{"formula": "monoclinic ZrO2", "case": "vacancy–H defect pair (V_Zr–H_i)", "xc": "PBE0", "remark": "the host may rearrange around v_Zr–H_i(0)", "metastable acceptor ionization energy (0/-) [eV]": 2.15}
{"formula": "wurtzite AlN", "sg": "P63mc, no. 186", "case": "Pt substituting for Al (Pt_Al)", "xc": "DD-RSH-CAM", "(3+/2+) triple donor level above the valence band [eV]": 0.29, "(3+/2+) triple donor level below the conduction band [eV]": 6.18, "(2+/+) double donor level above the valence band [eV]": 1.01, "(2+/+) double donor level below the conduction band [eV]": 5.46, "(+/0) donor level above the valence band [eV]": 1.98, "donor ionization energy (+/0) [eV]": 4.49}
{"formula": "RbGdS2 (0001)", "sg": "R-3m, no. 166", "case": "outermost layer half a layer of Rb, subsurface S, from the bulk band edges", "xc": "hybrid DFT (HSE06)", "electron affinity [eV]": -0.95}
{"formula": "tetragonal Sr2ZnMoO6", "case": "N substituting for O (N_O), 4e site (0, 0, 0.26)", "xc": "r2SCAN with HSE06 band edges", "number of unpaired electrons (q = +3)": 0.00, "number of unpaired electrons (q = +2)": 1, "number of unpaired electrons (q = +1)": 0.00, "number of unpaired electrons (q = -1)": 0.00}
{"formula": "luzonite-type In0.25Ga0.75P", "case": "P-on-Ga antisite defect (P_Ga)", "xc": "r2SCAN with HSE06 band edges", "(-/2-) double acceptor level above the valence band [eV]": 2.04, "(-/2-) double acceptor level below the conduction band [eV]": 0.01}
{"formula": "CdSe", "sg": "P63mc, no. 186", "case": "Li substituting for Cd (Li_Cd), Wyckoff position 2b at (1/3, 2/3, 0.25), growth conditions that minimize the defect formation energy", "xc": "r2SCAN+rVV10 with HSE06 band edges", "remark": "further charges may be stable", "formation energy ΔEf with the Fermi level at the center of the bandgap [eV]": 0.39}
{"formula": "MgCdSn2As4", "sg": "I-4, no. 82", "case": "self-localized hole", "xc": "r2SCAN+rVV10", "remark": "no self-trapped carrier was found", "E_trap [eV]": 0.00}
{"formula": "HfTiN (Hf content 73.3%)", "sg": "Fm-3m, no. 225", "case": "random-alloy phase", "xc": "DFT (r2SCAN)", "alloy mixing energy E_mix [meV/atom]": 13.7, "interaction parameter Ω [eV per shared site]": 0.140, "density ρ [g/cm3]": 11.78, "relative volume deviation from Vegard's law [%]": 1.1}
{"formula": "ordered In0.125Ga0.875As", "sg": "F-43m, no. 216", "case": "As self-interstitial (As_i), in the growth limit that most favours this defect", "xc": "r2SCAN with HSE06 band edges", "formation energy ΔEf with the Fermi level at the center of the bandgap [eV]": 3.08}
{"formula": "LaNi3", "sg": "R-3m, no. 166", "case": "neutral La-site vacancy (V_La), Wyckoff 6c, x = 0, y = 0, z = 0.14, lanthanum-rich", "xc": "DFT (r2SCAN)", "energy of formation with atoms fixed at their unrelaxed positions [eV]": 2.55, "net magnetic moment change Δμ [μ_B]": 2.7}
{"formula": "pyrite-type MgSe2", "case": "Br substituting for Se (Br_Se)", "xc": "hybrid DFT (HSE06)", "(+/0) donor level above the valence band [eV]": 0.54, "donor ionization energy (+/0) [eV]": 2.09, "acceptor ionization energy (0/-) [eV]": 1.36, "(0/-) acceptor level below the conduction band [eV]": 1.28}
{"formula": "Pd3S (110)", "sg": "Cmcm, no. 63", "case": "outermost layer Pd, subsurface S, Pd and 2 Pd", "xc": "DFT (r2SCAN)", "vacuum work function [eV]": 4.79}